Calculated properties

We ran r2SCAN+rVV10 on Fm-3m Pt(111) grown on Fd-3m LaRh2(111) and found that its shortest distance across the interface is 2.67 angstrom.
When Pnma PdSi(011) grown on R-3m MgB9N(10-11) is calculated with r2SCAN+rVV10 (remark: this method failed a lab check: work of separation), the work of separation is 2.54 J/m^2.
We ran a fit to the RPA's screening (on r2SCAN's bands) on Sc2TeO6 (P321) and found that its inverse screening length is 1.43 Å⁻¹.
When Pm-3m YPt3(111) on Fm-3m Au(111) is calculated with r2SCAN+rVV10, the work of separation is 3.05 J/m^2, the shortest distance across the interface is 2.87 angstrom and the work function difference (YPt3 minus Au) is -0.758 eV.
When Cmcm YGe3(010) grown on F-43m GaAs(100), lattice match 2 is calculated with r2SCAN+rVV10 (remark: this method failed a lab check: work of separation), the work of separation is 1.95 J/m^2.
We ran r2SCAN+rVV10 with HSE06 band edges on I4/mmm CaO2(001) covered by P213 RuSi(100) and found that its barrier height for holes going from RuSi to CaO2 is 1.97 eV and its barrier height for electrons going from CaO2 to RuSi is -2.44 eV.
When P4/nmm SnO(001) on Fm-3m CsF(100) is calculated with r2SCAN+rVV10 with HSE06 band edges, the barrier height for holes going from SnO to CsF is 2.63 eV and the barrier height for electrons going from CsF to SnO is -4.47 eV.
When P6/mmm NbAu2(10-10) grown on P63/mmc Ru(10-11), lattice match 2 is calculated with r2SCAN+rVV10, the work of separation is 5.39 J/m^2, the shortest distance across the interface is 2.42 angstrom and the work function difference (NbAu2 minus Ru) is -1.01 eV.
When a Cmcm CrB(010)/R-3m Bi2Se3(0001) Schottky contact is calculated with r2SCAN+rVV10 with HSE06 band edges (remark: this method failed a lab check: a barrier's change between two metals on one substrate), the Schottky barrier to the valence band is 0.867 eV.
We ran r2SCAN+rVV10 with HSE06 band edges on P42/nmc HfO2(101) on Cmcm BaPdS2(110) and found that its barrier height for holes going from HfO2 to BaPdS2 is -2.90 eV and its barrier height for electrons going from BaPdS2 to HfO2 is 2.20 eV.
We ran r2SCAN+rVV10 on Fm-3m Ir(111) grown on Pm-3m RuAl(111) and found that its work of separation is 4.91 J/m^2, its shortest distance across the interface is 2.37 angstrom and its work function difference (Ir minus RuAl) is 0.927 eV.
When R-3c GaF3(10-14) on P213 RuSi(100) is calculated with r2SCAN+rVV10, the work of separation is 1.04 J/m^2, the shortest distance across the interface is 1.67 angstrom and the interfacial dipole energy is 2.94 eV.
We ran r2SCAN+rVV10 on P63/mmc Hf(0001) grown on Fm-3m Cu(111), lattice match 2 and found that its work of separation is 3.91 J/m^2, its shortest distance across the interface is 2.52 angstrom and its work function difference (Hf minus Cu) is -0.521 eV.
When Ba(110)/rock salt-type TiN(001) is calculated with r2SCAN+rVV10, the work of separation is 0.940 J/m^2, the adhesion energy Wad (capped at twice the metal's surface energy) is 0.798 J/m^2, the equilibrium contact angle is 0 degrees and the separation between the metal and substrate slabs is 2.74 angstrom.
When Fm-3m Ag(111) on Aea2 Si2CN4(100) is calculated with r2SCAN+rVV10 (remark: this method failed a lab check: work of separation), the work of separation is 0.896 J/m^2.
We ran r2SCAN+rVV10 on P213 PtAl(100) grown on P6/mmm ScB2(10-11) and found that its work of separation is 2.67 J/m^2, its shortest distance across the interface is 2.20 angstrom and its work function difference (PtAl minus ScB2) is 0.743 eV.
When R-3m Bi(0001) grown on Pbca ZnSb(001) is calculated with r2SCAN+rVV10, the shortest distance across the interface is 2.86 angstrom and the interfacial dipole energy is -0.254 eV.
We ran r2SCAN+rVV10 on W(110)/X1 oxyorthosilicate-type La2SiO5(−101) and found that its separation between the metal and substrate slabs is 1.82 angstrom.
When Fm-3m Ca(100) grown on Cmcm TiSi2(010) is calculated with r2SCAN+rVV10, the shortest distance across the interface is 2.89 angstrom and the work function difference (Ca minus TiSi2) is -2.46 eV.
We ran r2SCAN+rVV10 on P63/mmc Ti2GaN(0001) grown on Fm-3m TiN(100) and found that its work of separation is 3.14 J/m^2, its shortest distance across the interface is 2.12 angstrom and its work function difference (Ti2GaN minus TiN) is 2.01 eV.
When C2/c SrSiO3(11-1) on I4/mmm Ba2HfS4(001) is calculated with r2SCAN+rVV10, the work of separation is 0.476 J/m^2, the shortest distance across the interface is 2.54 angstrom and the interfacial dipole energy is 0.147 eV.
We ran r2SCAN+rVV10 on Ru(0001) on TaN(11−20) (ε-TaN structure) and found that its work of separation is 3.14 J/m^2, its adhesion energy Wad (capped at twice the metal's surface energy) is 3.14 J/m^2, its equilibrium contact angle is 91.9 degrees and its separation between the metal and substrate slabs is 1.89 angstrom.
We ran HSE06 + SOC on the interface of Al0.75Ga0.25N with Al0.5625Ga0.4375N on a (0001) GaN substrate (remark: this method failed a lab check: barrier for holes) and found that its barrier height for holes going from Al0.75Ga0.25N to Al0.5625Ga0.4375N is -0.0652 eV.
We ran HSE06 + SOC on the interface of In0.8125Al0.1875As with AlAs0.375Sb0.625 on a (001) InP substrate and found that its barrier height for electrons going from In0.8125Al0.1875As to AlAs0.375Sb0.625 is 0.825 eV, its barrier height for holes going from In0.8125Al0.1875As to AlAs0.375Sb0.625 is -0.163 eV, its calculated Eg(In0.8125Al0.1875As) is 0.751 eV and its calculated Eg(AlAs0.375Sb0.625) is 1.41 eV.
When the La2ZnNiO6 (11-20) surface (R-3) (non-spin-polarized) is calculated with r2SCAN+U, the surface energy per unit area is 1.29 J/m^2.
When Sb3Al on amorphous ZrO2 is calculated with r2SCAN (remark: a learned potential made the glass), the Φm,vac (separated metal slab) is 4.36 eV and the unrelaxed W_sep is 1.45 J/m^2.
We ran r2SCAN+rVV10 on monolayer MoSSe (S side down) on NiAl(110) and found that its unrelaxed work of adhesion is 0.876 J/m^2, its sheet-to-surface distance is 2.33 angstrom, its contact work function is 4.87 eV and its VL shift on addition of the two-dimensional layer is -0.655 eV.
When an I4/mmm TaNi2(001)/R-3m BaNiF6(10-10) Schottky contact is calculated with r2SCAN+rVV10 with HSE06 band edges (remark: this method failed a lab check: a barrier's change between two metals on one substrate), the Schottky barrier to the conduction band is 0.456 eV and the Schottky barrier to the valence band is 3.53 eV.
When Im-3m Li(110) grown on P63/mcm Sc5Ge3(10-10) is calculated with r2SCAN+rVV10, the work of separation is 1.70 J/m^2, the shortest distance across the interface is 2.58 angstrom and the work function difference (Li minus Sc5Ge3) is -1.33 eV.
We ran r2SCAN+rVV10 on P-3m1 La2O2S(0001) grown on Fm-3m GeTe(100), lattice match 2 and found that its work of separation is 0.648 J/m^2, its shortest distance across the interface is 1.85 angstrom and its interfacial dipole energy is -1.13 eV.
We ran r2SCAN+rVV10 with HSE06 band edges on F-43m BN(110) covered by F-43m TiPtGe(110) and found that its barrier height for holes going from TiPtGe to BN is 2.38 eV and its barrier height for electrons going from BN to TiPtGe is -1.91 eV.
When Cmc21 Si2N2O(110) covered by Pmc21 AlInN2(010) [wurtzite (10-10)] is calculated with r2SCAN+rVV10 with HSE06 band edges, the barrier height for holes going from AlInN2 to Si2N2O is 1.16 eV and the barrier height for electrons going from Si2N2O to AlInN2 is -2.97 eV.